First-principles data

W adatom on freestanding pristine h-BN monolayer, biaxially stretched by 2%, adatom binding site, substrate supercell of 72 atoms by r²SCAN+rVV10 -> HOMO energy referenced to vacuum at the atom-bearing face -3.84 eV, E_LUMO vs. vacuum level on the side with the atom -1.99 eV
Si3N4 (trisilicon tetranitride), lattice N atom given an initial recoil energy, beta-Si3N4 lattice, 182 atoms, 0 K, site with 3 Si nearest neighbours and on no triad axis, knock-on direction ca. 3° from antiparallel to one outgoing bond vector, at 54° to an outgoing bond vector and 93° to the c axis, extrapolating to pass 0.2 Å from an N site after 4.2 Å, single run at recoil energy 20.6 eV by PBEsol on r²SCAN geometries (remark: not checked against measurements) -> stored energy E_stored of the displacement damage after structural relaxation 9.52 eV
Au_Ta in a-Ru50Ta50, averaged over sites by r2SCAN meta-GGA (remark: a learned potential made the glass) -> atoms-in-molecules (AIM) charge on Au -0.88 e, atomic volume of Au from Bader analysis 19.4 Å3, Au magmom 0.0 Bohr magnetons, separation of the gold atom from its closest neighbor 2.68 Å
sapphire (aluminum(III) oxide), Fe interstitial (Fe_i), charge +3, spin 1/2, about Ci symmetry, nucleus: O with 1 Fe at 1.89 Å and 4 Al at 1.90 to 2.14 Å, 1.89 Å from the atom with the most spin, mean of 2 alike by HSE06 hybrid DFT -> ¹⁷O A-tensor eigenvalue of smallest magnitude -0.30 MHz, intermediate-magnitude principal value of the ¹⁷O hyperfine tensor 4.06 MHz, oxygen-17 hyperfine interaction tensor eigenvalue farthest from zero -6.14 MHz, core-polarization contribution to the ¹⁷O isotropic hyperfine coupling constant -0.75 MHz
single gas-phase pair of neutral Li and Sc atoms, lowest-lying state found, measured from the free-atom dissociation limit by scalar-relativistic MP2 (remark: not checked against measurements) -> two-body interaction energy at 1.3 Å separation 6.848 eV, two-body interaction energy at 1.4 Å separation 4.965 eV, two-body interaction energy at 1.5 Å separation 3.726 eV, two-body interaction energy at 1.6 Å separation 2.873 eV, two-body interaction energy at 1.8 Å separation 1.767 eV, two-body interaction energy at 2 Å separation 1.082 eV
H-passivated Si(111) with a single H on every outermost Si atom, reaction Si-H* + BCl3 → Si-BCl2* + HCl (ligand exchange on a hydrogen-ended surface), cell area 1.15 nm² by RPBE//r²SCAN+rVV10 (remark: not checked against measurements) -> ΔE‡ relative to the adsorbed reactants 2.06 eV, transition-state energy relative to the separated reactants 2.17 eV, reverse activation energy relative to the adsorbed products 1.16 eV, overall ΔE‡ including the desorption step (greatest rise from any state to any that follows it) 2.17 eV
monoclinic gallium sesquioxide, Mn interstitial (Mn_i), at the lowest point of the migration energy curve by r2SCAN meta-GGA (remark: a rival form or path lies close; not checked against measurements) -> relaxation volume in charge state +3 with the Fermi level at the valence band maximum 16.3 Å3, relaxation volume ΔV_rel of the +3 charge state, Fermi energy at the conduction band edge 38.0 Å3
the reaction AlH(CH3)2F* → AlH(CH3)2* + F* on Al/Rh-terminated RhAl(110) by optB88-vdW//rev-vdW-DF2 (remark: the same calculation in rev-vdW-DF2 missed its lab check; a pose with a barely broken bond is lower) -> activation energy from the adsorbed reactant 0.79 eV
cubic diindium trioxide, In vacancy (V_In), charge -2, spin 1/2, on the In site with 6 O at a mean 2.19 Å, about C1 symmetry, nucleus: In with 6 O at 2.13 to 2.23 Å, 4.71 Å from the atom with the most spin by r²SCAN on HSE06 geometries (remark: this charge is never the stable one) -> CQ(¹¹⁵In) -95.5 MHz, spin density integrated over the atom's Voronoi cell 0.000 electrons
self-trapped holes (a peroxide at charge +2) in amorphous In-Ga-Zn oxide (In:Ga:Zn = 1:1:2), on atoms within a few Å of an O site at the top of the valence band, originally bonded to Zn at 1.95 Å, Zn at 2.02 Å, In at 2.12 Å, In at 2.35 Å by DD-PBE0 (remark: a learned potential made the glass; not checked against measurements, and a related check on crystals missed; one site in one model) -> transition level (2+/0) below Ec 2.40 eV, transition level (2+/0) above Ev 1.18 eV
gas-phase reaction Sc(N(CH3)2)3 → Sc(CH3NCH2)(N(CH3)2) + HN(CH3)2 by r²SCAN+rVV10//PBE0-D3(BJ) (remark: the same calculation in ωB97M-V missed its lab check on main-group barriers; the saddle lies below the separated products) -> transition-state enthalpy relative to reactants at 298 K, one step 139.7 kJ mol⁻¹
an intermediate of the gas-phase addition MoOF4 + BCl3 → Mo(BCl2O)ClF4, singlet, with both the old and the new bonds by ωB97M-V//ωB97X-D3(BJ) (remark: not checked against measurements) -> enthalpy change from the free reactants at 298 K 46.2 kJ mol⁻¹
a-InGaZnO4 at a low density of 4.75 g/cm³, O atom (bonded to 2 In and 1 Ga at 1.81 to 2.31 Å), defect-free, melt-quenched sample 6 by r2SCAN meta-GGA (remark: such values missed their lab check; a learned potential made the glass) -> ¹⁷O C_Q -4.36 MHz, quadrupolar asymmetry 0.85
N atom adsorbed on an otherwise clean β-Mo2N(001) slab, surface coverage 0.69 /nm² by RPBE (remark: the same calculation in r2SCAN+rVV10 missed its lab check; the surface is metastable, as it has a lower form) -> adsorption energy, negative when adsorption is favourable -5.72 eV, adsorption energy with respect to 1/2 N2(g) -0.65 eV
TiAl (titanium monoaluminide) (P4/mmm), freestanding 0.7 nm thick membrane with (110) surface orientation, made, indices of the four-atom cell, 5 atomic layers, both faces Al-terminated, 300 K, current along [1-10], by projection on atomic spheres by r2SCAN meta-GGA (remark: magnetic here, unlike the bulk, perhaps spuriously; functionals differ widely on its moments) -> proportion of the total ballistic conductance G_bal in atomic plane 1 from the top (a plane of aluminum) 5.1 %, proportion of the total ballistic conductance G_bal in atomic plane 2 from the top (a plane of titanium) 43.1 %, proportion of the total ballistic conductance G_bal in atomic plane 3 from the top (a plane of aluminum) 3.6 %
breaking of the Ge-H bond by aqueous OH⁻ in germanium modeled as the cluster GeH(GeH3)F-H, microsolvated by 3 extra waters, 1 mol/L etchant, associative route by ωB97M-V/SMD//B3LYP-D4 (remark: this method missed its lab check; rough, as its top isn't a saddle; ωB97M-V's barriers for Ge and SiGe are far above those from measured etch rates) -> contribution of the gas-phase electronic energy to Δ‡G at T = 25 °C 107.9 kJ mol⁻¹, implicit solvation term in ΔG‡ (25 °C) 2.2 kJ mol⁻¹, zero-point energy contribution to the Gibbs free energy of activation at 25 °C -13.3 kJ mol⁻¹, thermal enthalpy term ΔH‡_therm of the Gibbs energy of activation at 25 °C -2.1 kJ mol⁻¹, entropy correction (-TΔS) to the Gibbs activation energy at 25 °C 2.7 kJ mol⁻¹
ceria (ceric oxide), Cr interstitial (Cr_i) by r²SCAN with HSE06 band edges (remark: a lower state may be missing; an unsure finite-size correction) -> ZPL position for electron capture by a center of charge +4 2.09 eV, reorganization energy for electron capture by the q = +4 defect 0.65 eV, average phonon energy for electron capture in charge state +4 45 meV, lower-bound Huang-Rhys factor for capture of an electron by the defect with charge +4 14.4, classical electron capture barrier for charge state +4 0.81 eV, FWHM at 300 K of the luminescence from electron capture by a centre of charge +4 0.48 eV
gaseous IrH(CO)4, name: tetracarbonylhydridoiridium by binary-encounter-Bethe (BEB) theory on Hartree-Fock orbitals with an ωB97M-V threshold (remark: not checked against measurements; Hartree-Fock's electronic state may differ from DFT's) -> maximum total electron-impact ionization cross section 15.6 Å², electron ionization (EI) cross-section peak energy 91 eV
gas-phase ion-pair formation e⁻ + acnac → CH3C(O)CHC(CH3)NCH2⁺ + H⁻ + e⁻, parent molecule: the neutral radical of the 4-methylamino-3-penten-2-onato ligand by r²SCAN-D4//ωB97X-D3(BJ) (remark: not checked against measurements) -> minimum energy thermochemically required for the reaction at 0 K 9.22 eV
aqueous SiF3-OPO(OH)2 + H3O⁺ reaction (acid hydrolysis of the Si–O bond, cluster model of phosphosilicate glass), microsolvated by 3 extra waters, 1 mol/L etchant, associative route by ωB97M-V/C-PCM//B3LYP-D4 (remark: this method missed its lab check; probably too high, as the hydronium must stay beside the bond) -> relative Gibbs energy of the pre-reactive complex (25 °C, separated reactants as zero) 20.6 kJ mol⁻¹, Gibbs free energy of the first transition state (Si-O bond formation) relative to the separated reactants at 25 °C 37.9 kJ mol⁻¹, relative free energy ΔG of the adduct IM1 at 25 °C (separated reactants taken as zero) 25.3 kJ mol⁻¹, relative Gibbs energy of the adduct INT2 (25 °C, separated reactants as zero) 7.5 kJ mol⁻¹, Gibbs free energy of TS3 (Si-O bond cleavage and H transfer) relative to the separated reactants at 25 °C 33.6 kJ mol⁻¹, free energy of the product complex with respect to the isolated reactants at 25 °C 17.1 kJ mol⁻¹
tetragonal BaTiO3(001) film (space group P4mm) between two short-circuited RuO2-terminated SrRuO3(001) electrodes, tFE = 21 cation layers, BaO-terminated, cubic perovskite SrRuO3 strained to the FE lattice, sharp interfaces, single domain by spin-polarized r²SCAN+rVV10 on geometries relaxed without spin (remark: the same calculation in HSE06 missed its lab check; sensitive to spin; a band edge is near the Fermi level in r2SCAN+rVV10, so carriers may spill into the film) -> electron injection barrier at the electrode from which the polarization points away 0.98 eV, electron barrier height for polarization directed toward the interface 0.19 eV, p-type SBH (polarization away from the interface) 1.23 eV, hole barrier height for polarization directed toward the interface 2.02 eV
initially bare Ge(100), with buckled dimers (p(2×2)), after adsorbing 3.1 F per nm², removal of one surface atom as GeF(g), 1.28 nm² cell by r²SCAN+rVV10 (remark: not checked against measurements; an upper bound) -> ΔE_removal at the most favorable site found, with any ligands drawn from the surface 4.18 eV
sinoite (disilicon dinitride oxide), P-for-Si substitution (P_Si), charge -2, spin 1/2, about C1 symmetry, nucleus: Si with 1 O at 1.62 Å and 3 N at 1.72 to 1.74 Å, 2.74 Å from the atom with the most spin by HSE06 hybrid DFT (remark: this charge is never the stable one; the isotropic part lacks core polarization) -> ²⁹Si HFC Axx (principal value of smallest magnitude) -9.17 MHz, ²⁹Si A-tensor principal component of second-largest magnitude -10.0 MHz, silicon-29 hyperfine interaction along the principal axis of strongest coupling -12.1 MHz
reaction Si(CH3)(OC(CH3)(CHC(CH3)(O)))* → acac* + SiCH3* on Ru(0001), acac: acetylacetonate by r²SCAN+rVV10//rev-vdW-DF2 (remark: the same calculation in rev-vdW-DF2 missed its lab check) -> activation energy from the adsorbed reactant 0.48 eV